First-principles data

Q: What does r2SCAN+rVV10 give for a surface Ga atom (bonded to 4 O; 1.6 Å below the adsorbate-free surface's top heavy atom) beside the adsorbed product of the step O-H* + O-GaMe2* → (O)2GaMe* + CH4 (earlier: GaMe3 binds at O-H and loses Me as CH4) on amorphous InGaZnO4 with 6.9 OH per nm² (coverage 0.86 per nm²) (remark: one small patch, and a learned potential made the glass; the surface is metastable, as it has a lower form; the product may have lower forms)?
A: The minimum Ga–O bond length is 1.80 Å and the longest Ga–O bond is 1.92 Å.

Q: What does r2SCAN+rVV10 give for a surface Ga atom (bonded to 5 O and F; 2.9 Å below the surface's top heavy atom; one of 4 alike) of fluorinated β-Ga2O3(010), with 2.9 terminal F and 8.7 bridging F per nm² (remark: the surface is metastable, as it has a lower form)?
A: The minimum Ga–O bond length is 1.90 Å, the longest Ga–O bond is 2.08 Å and the gallium–fluorine bond length is 2.01 Å.